Computed values

Crystal; Space group; Theory; Remark; Result
Cs₃H₂F; Immm, no. 71; BLYP; -; "hole effective mass (harmonic mean over directions) 1.341 mₑ; arithmetic mean of the Voigt and Reuss shear moduli 8.11 GPa; E_Hill 19.83 GPa; VRH Poisson's ratio 0.223; v_L (polycrystal) 2.538 km/s"
Na₂AgPO₄; I4̄2m, no. 121; r²SCAN; -; hole effective mass (harmonic mean over directions) 1.703 mₑ
Ag2PdCoF6; P-1; PBEsol+U; doubtful; hole effective mass (harmonic mean over directions) 3.993 mₑ
MgSn5Te6; C2/m; r²SCAN; -; hole effective mass (harmonic mean over directions) 0.101 mₑ